{"formula": "ZrPtNiZn", "sg": "No. 119", "xc": "optB88-vdW", "remark": "doubtful: it includes the strain energy of another functional's geometry", "formation energy [eV/atom]": -0.65}
{"formula": "CdBeZn₂S₄", "sg": "No. 160", "xc": "DFT (LDA)", "formation energy [eV/atom]": -0.86}